Simulation summary

1. reaction 2 RuCp2(g) + 3 SiH3CH3(g) → Ru2Si3(s) + 23/2 C2H2(g) + 15/2 H2(g): optB88-vdW//rev-vdW-DF2 (remark: this method missed its lab check, putting depositions too far uphill) ΔEel for the reaction 23.15 eV, ΔG_rxn (200 °C, each gas at 1 bar) 11.57 eV, ΔG_rxn (300 °C, each gas at 1 bar) 9.50 eV, ΔG_rxn (400 °C, each gas at 1 bar) 7.40 eV
2. reaction Rh(CH2CHCH2)3(g) + 9/2 N2H4(g) → Rh(s) + 6 HCN(g) + 15/2 H2(g) + 3/2 N2(g) + 3 CH4(g): optB88-vdW//rev-vdW-DF2 (remark: this method missed its lab check, putting depositions too far uphill) ΔEel for the reaction 2.06 eV, ΔG_rxn (200 °C, each gas at 1 bar) -8.47 eV, ΔG_rxn (300 °C, each gas at 1 bar) -10.19 eV, ΔG_rxn (400 °C, each gas at 1 bar) -11.93 eV
3. reaction 3 Ir(EtCp)(cod)(g) + 5 SiH2Cl2(g) → Ir3Si5(s) + 3 cyclo[C(CHCH3)CHCHCHCH](g) + 3 CHCCCH(g) + 6 C2H2(g) + 21/2 H2(g) + 10 HCl(g), cod: 1,5-cyclooctadiene: RPBE//rev-vdW-DF2 (remark: this method missed its lab check, putting depositions too far uphill) ΔEel for the reaction 30.60 eV, ΔG_rxn (200 °C, each gas at 1 bar) 9.52 eV, ΔG_rxn (300 °C, each gas at 1 bar) 5.83 eV, ΔG_rxn (400 °C, each gas at 1 bar) 2.10 eV
4. reaction NiCp(NO)(g) + 2 Al(CH3)3(g) → NiAl(s) + Al(CH3)2Cp(g) + HCN(g) + CO(g) + 3/2 H2(g) + 2 CH4(g): optB88-vdW//rev-vdW-DF2 (remark: this method missed its lab check, putting depositions too far uphill) ΔEel for the reaction -1.51 eV, ΔG_rxn (200 °C, each gas at 1 bar) -3.68 eV, ΔG_rxn (300 °C, each gas at 1 bar) -4.07 eV, ΔG_rxn (400 °C, each gas at 1 bar) -4.45 eV
5. formation of solid WSi₂ from gaseous W(CO)₆ and Si₂H₆ with release of 6 CO(g) and 3 H₂(g): RPBE//rev-vdW-DF2 (remark: this method missed its lab check, putting depositions too far uphill) ΔEel for the reaction 3.37 eV, ΔG_rxn (200 °C, each gas at 1 bar) -1.35 eV, ΔG_rxn (300 °C, each gas at 1 bar) -2.24 eV, ΔG_rxn (400 °C, each gas at 1 bar) -3.13 eV
6. reaction 1/2 Co2(CO)8(g) + 4 SiH2I2(g) → CoSi2(s) + 2 SiI4(g) + 4 CO(g) + 4 H2(g): RPBE//rev-vdW-DF2 (remark: this method missed its lab check, putting depositions too far uphill) ΔEel for the reaction 1.66 eV, ΔG_rxn (200 °C, each gas at 1 bar) -1.68 eV, ΔG_rxn (300 °C, each gas at 1 bar) -2.30 eV, ΔG_rxn (400 °C, each gas at 1 bar) -2.93 eV
7. reaction IrCp(CO)2(g) + 1/2 chd(g) → Ir(s) + 1/2 C6H6(g) + CpH(g) + 2 CO(g), chd: 1,3-cyclohexadiene: RPBE//rev-vdW-DF2 (remark: this method missed its lab check, putting depositions too far uphill) ΔEel for the reaction 1.11 eV, ΔG_rxn (200 °C, each gas at 1 bar) -0.39 eV, ΔG_rxn (300 °C, each gas at 1 bar) -0.67 eV, ΔG_rxn (400 °C, each gas at 1 bar) -0.94 eV
8. reaction Ru(acac)3(g) + 3/2 Al(CH3)3(g) → Ru(s) + 3/2 Al(acac)(CH3)2(g) + 15/4 C2H4(g) + 3/2 CO2(g), acac: acetylacetonate: RPBE//rev-vdW-DF2 (remark: this method missed its lab check, putting depositions too far uphill) ΔEel for the reaction -2.32 eV, ΔG_rxn (200 °C, each gas at 1 bar) -5.50 eV, ΔG_rxn (300 °C, each gas at 1 bar) -6.11 eV, ΔG_rxn (400 °C, each gas at 1 bar) -6.72 eV
9. the reaction RuCp2(g) + 2.024 Al(CH3)3(g) → RuAl(s) + 1.024 Al(CH3)2Cp(g) + 4/3 CpH(g) + 47/21 CH4(g): rev-vdW-DF2 (remark: this method missed its lab check, putting depositions too far uphill) ΔEel for the reaction -2.08 eV, ΔG_rxn (200 °C, each gas at 1 bar) -2.75 eV, ΔG_rxn (300 °C, each gas at 1 bar) -2.89 eV, ΔG_rxn (400 °C, each gas at 1 bar) -3.02 eV
10. the reaction MoH2Cp2(g) + Si2Cl6(g) + 3 H2(g) → MoSi2(s) + 2 CpH(g) + 6 HCl(g): rev-vdW-DF2 (remark: this method missed its lab check, putting depositions too far uphill) ΔEel for the reaction 3.14 eV, ΔG_rxn (200 °C, each gas at 1 bar) 0.94 eV, ΔG_rxn (300 °C, each gas at 1 bar) 0.47 eV, ΔG_rxn (400 °C, each gas at 1 bar) 0.01 eV
11. the reaction 2 MoOF4(g) + 3 HCHO(g) → Mo(s) + MoO2F2(g) + 3 CO(g) + 6 HF(g): optB88-vdW//rev-vdW-DF2 (remark: this method missed its lab check, putting depositions too far uphill) ΔEel for the reaction 3.62 eV, ΔG_rxn (200 °C, each gas at 1 bar) 0.15 eV, ΔG_rxn (300 °C, each gas at 1 bar) -0.53 eV, ΔG_rxn (400 °C, each gas at 1 bar) -1.23 eV
12. the reaction NiCp2(g) + 3 SiH2Cl2(g) → NiSi(s) + 2 SiCl2(g) + 5 C2H2(g) + 2 H2(g) + 2 HCl(g): RPBE//rev-vdW-DF2 (remark: this method missed its lab check, putting depositions too far uphill) ΔEel for the reaction 11.90 eV, ΔG_rxn (200 °C, each gas at 1 bar) 6.22 eV, ΔG_rxn (300 °C, each gas at 1 bar) 5.16 eV, ΔG_rxn (400 °C, each gas at 1 bar) 4.10 eV
13. reaction ScCp3(g) + 3 Al(CH3CH(CH2)CH3)3(g) → Al3Sc(s) + 3 CpH(g) + 3 CH3CH(CH3)CH3(g) + 6 CH3C(CH2)CH3(g): optB88-vdW//rev-vdW-DF2 (remark: this method missed its lab check, putting depositions too far uphill) ΔEel for the reaction 4.05 eV, ΔG_rxn (200 °C, each gas at 1 bar) -2.35 eV, ΔG_rxn (300 °C, each gas at 1 bar) -3.58 eV, ΔG_rxn (400 °C, each gas at 1 bar) -4.80 eV
14. reaction TiF₄(g) + 2 Si₂H₆(g) → TiSi₂(s) + 2 SiF₂(g) + 6 H₂(g): r²SCAN+rVV10//rev-vdW-DF2 (remark: this method missed its lab check, putting depositions too far uphill) ΔEel for the reaction 1.95 eV, ΔG_rxn (200 °C, each gas at 1 bar) -1.02 eV, ΔG_rxn (300 °C, each gas at 1 bar) -1.57 eV, ΔG_rxn (400 °C, each gas at 1 bar) -2.13 eV
15. the reaction 20 Mo(s) + Mo(CH2CHCH2)Cp(CO)2(g) → 10 Mo2C(s) + MoO2(s) + 5 H2(g): RPBE//rev-vdW-DF2 (remark: this method missed its lab check, putting depositions too far uphill) ΔEel for the reaction -5.31 eV, ΔG_rxn (200 °C, each gas at 1 bar) -8.34 eV, ΔG_rxn (300 °C, each gas at 1 bar) -8.69 eV, ΔG_rxn (400 °C, each gas at 1 bar) -9.06 eV
16. reaction CoH(PF3)4(g) + 1/2 Si2Cl6(g) + H2(g) → CoSi(s) + 4 PF3(g) + 3 HCl(g): r²SCAN+rVV10//rev-vdW-DF2 (remark: this method missed its lab check, putting depositions too far uphill) ΔEel for the reaction 4.11 eV, ΔG_rxn (200 °C, each gas at 1 bar) 0.48 eV, ΔG_rxn (300 °C, each gas at 1 bar) -0.21 eV, ΔG_rxn (400 °C, each gas at 1 bar) -0.89 eV
17. reaction Cu(hfac)2(g) + 2 Al(CH3CH(CH2)CH3)3(g) → CuAl2(s) + 3/2 CF3CHCHC(CF3)O(g) + 6 CH3C(CH2)CH3(g) + HCHO(g) + 3/2 CO(g) + 3 HF(g), hfac: hexafluoroacetylacetonate: r²SCAN+rVV10//rev-vdW-DF2 (remark: this method missed its lab check, putting depositions too far uphill) ΔEel for the reaction 5.06 eV, ΔG_rxn (200 °C, each gas at 1 bar) -3.44 eV, ΔG_rxn (300 °C, each gas at 1 bar) -5.07 eV, ΔG_rxn (400 °C, each gas at 1 bar) -6.68 eV
18. reaction Ta(CH3)3Cl2(g) + 5 Al(CH3)3(g) → Al3Ta(s) + 3/2 Al(CH3)2Cl(g) + 1/2 AlCl(g) + 15 CH3(g): RPBE//rev-vdW-DF2 (remark: this method missed its lab check, putting depositions too far uphill) ΔEel for the reaction 23.29 eV, ΔG_rxn (200 °C, each gas at 1 bar) 15.07 eV, ΔG_rxn (300 °C, each gas at 1 bar) 13.62 eV, ΔG_rxn (400 °C, each gas at 1 bar) 12.20 eV
19. reaction 2 NiCp(NO)(g) + 2 SiHCl3(g) + H2(g) → Ni2Si(s) + SiCl4(g) + 2 CpH(g) + 2 NO(g) + 2 HCl(g): optB88-vdW//rev-vdW-DF2 (remark: this method missed its lab check, putting depositions too far uphill) ΔEel for the reaction 2.04 eV, ΔG_rxn (200 °C, each gas at 1 bar) 0.59 eV, ΔG_rxn (300 °C, each gas at 1 bar) 0.29 eV, ΔG_rxn (400 °C, each gas at 1 bar) 0.00 eV
20. reaction 3 NiCp2(g) + 2 SiCl4(g) + 7 H2(g) → Ni3Si2(s) + 6 CpH(g) + 8 HCl(g): RPBE//rev-vdW-DF2 (remark: this method missed its lab check, putting depositions too far uphill) ΔEel for the reaction 0.19 eV, ΔG_rxn (200 °C, each gas at 1 bar) -1.39 eV, ΔG_rxn (300 °C, each gas at 1 bar) -1.80 eV, ΔG_rxn (400 °C, each gas at 1 bar) -2.19 eV
21. reaction Ti(N(CH3)2)4(g) + 3 Al(CH3)3(g) → Al3Ti(s) + 4 CH3NCH2(g) + 5/2 C2H6(g) + 4 CH4(g): optB88-vdW//rev-vdW-DF2 (remark: this method missed its lab check, putting depositions too far uphill) ΔEel for the reaction 1.44 eV, ΔG_rxn (200 °C, each gas at 1 bar) -1.95 eV, ΔG_rxn (300 °C, each gas at 1 bar) -2.63 eV, ΔG_rxn (400 °C, each gas at 1 bar) -3.28 eV
22. reaction 11 Al(C2H5)3(g) + RuF5(g) → RuAl6(s) + 5 Al(C2H5)2F(g) + 23/2 C2H4(g) + 23/2 C2H6(g): r²SCAN+rVV10//rev-vdW-DF2 (remark: this method missed its lab check, putting depositions too far uphill) ΔEel for the reaction -11.69 eV, ΔG_rxn (200 °C, each gas at 1 bar) -21.68 eV, ΔG_rxn (300 °C, each gas at 1 bar) -23.65 eV, ΔG_rxn (400 °C, each gas at 1 bar) -25.55 eV
23. reaction 1/2 [NiCl2]2(g) + 1/3 SiH3CH3(g) → Ni(s) + 1/3 SiCl3CH3(g) + HCl(g): r²SCAN+rVV10//rev-vdW-DF2 (remark: this method missed its lab check, putting depositions too far uphill) ΔEel for the reaction -1.43 eV, ΔG_rxn (200 °C, each gas at 1 bar) -1.54 eV, ΔG_rxn (300 °C, each gas at 1 bar) -1.56 eV, ΔG_rxn (400 °C, each gas at 1 bar) -1.58 eV
24. reaction 3 NiSi(s) + Si3H8(g) → 3 NiSi2(s) + 4 H2(g): r²SCAN+rVV10//rev-vdW-DF2 (remark: not checked against measurements) ΔEel for the reaction -1.04 eV, ΔG_rxn (200 °C, each gas at 1 bar) -2.51 eV, ΔG_rxn (300 °C, each gas at 1 bar) -2.78 eV, ΔG_rxn (400 °C, each gas at 1 bar) -3.06 eV
25. reaction 2 Ir(s) + B2H6(g) → 2 IrB(s) + 3 H2(g): optB88-vdW//rev-vdW-DF2 (remark: not checked against measurements) ΔEel for the reaction -0.77 eV, ΔG_rxn (200 °C, each gas at 1 bar) -2.14 eV, ΔG_rxn (300 °C, each gas at 1 bar) -2.35 eV, ΔG_rxn (400 °C, each gas at 1 bar) -2.57 eV
26. reaction Nb(N(CH3)2)5(g) + 19/2 SiH2Cl2(g) → NbSi2(s) + 4 SiHCl3(g) + 7/2 SiCl2(g) + 5 HCN(g) + 10 H2(g) + 5 CH4(g): optB88-vdW//rev-vdW-DF2 (remark: this method missed its lab check, putting depositions too far uphill) ΔEel for the reaction 10.12 eV, ΔG_rxn (200 °C, each gas at 1 bar) -2.59 eV, ΔG_rxn (300 °C, each gas at 1 bar) -4.87 eV, ΔG_rxn (400 °C, each gas at 1 bar) -7.16 eV
27. reaction 38/3 CuAl2(s) + Cu(P(CH3)3)Cp(g) → 8/3 Al4C3(s) + 41/3 CuAl(s) + AlP(s) + 7 H2(g): rev-vdW-DF2 (remark: this method missed its lab check, putting depositions too far uphill) ΔEel for the reaction -4.44 eV, ΔG_rxn (200 °C, each gas at 1 bar) -8.19 eV, ΔG_rxn (300 °C, each gas at 1 bar) -8.65 eV, ΔG_rxn (400 °C, each gas at 1 bar) -9.12 eV